First-principles data

alpha-quartz SiO2 (space group P3221), As on Si's site, charge 0, spin 1/2, about C2 symmetry, nucleus: Si with 4 O at 1.61 to 1.62 Å, 3.09 Å from the atom with the most spin, mean of 2 alike / DFT-HSE06 (remark: this charge is never the stable one; the isotropic part lacks core polarization) / isotropic ²⁹Si hyperfine coupling a 4.32 MHz / axial ²⁹Si hyperfine coupling b (A∥ = a + 2b) -1.53 MHz
gaseous Si(NEt2)(OMe)2, name: (diethylamido)dimethoxosilicon / r2SCAN-D4//ωB97X-D3(BJ) (remark: not checked against measurements) / vertical ionization energy 6.96 eV / adiabatic ionization energy 5.63 eV / vertical electron affinity 0.26 eV / adiabatic electron affinity 1.15 eV / anion vertical detachment energy 1.92 eV